According to DFT (r2SCAN), an O atom (bonded to 2 In, 1 Ga and 1 Zn; 2.96 Å from the defect) at interstitial H (charge -1; as a hydroxyl; nearest metals Ga at 2.3 Å, In at 2.4 Å, Ga at 2.6 Å, Zn at 2.6 Å and In at 2.6 Å) in amorphous In-Ga-Zn oxide (In:Ga:Zn = 1:2:1) (remark: not checked against measurements; a learned potential made the glass; metals trap two of the electrons, and in HSE06 such forms are almost never as stable as charge +1; includes a lasting rearrangement of the glass; without the cell's charged background, about 0.2 eV higher per unit of positive charge; with the core hole its sign may differ) has an initial-state oxygen 1s core-electron binding energy minus its mean value in the film without defects of 0.12 eV and a change in the atom's initial-state O 1s binding energy on introducing the defect of 0.45 eV. According to rev-vdW-DF2, the band of the antisymmetric deformation of CH3 bonded to Ge (2 modes per cell) at the reacting site after the step SiH3CH3(g) → SiH3* + CH3* (at neighbouring atoms of two dimers in one row (bare Ge and bare Ge)) on (2×1) Si(001) with H termination everywhere else (2.4 nm² per periodic cell) (remark: the product may have lower forms) has an ω_harm (intensity-weighted mean) of 1402 cm^-1.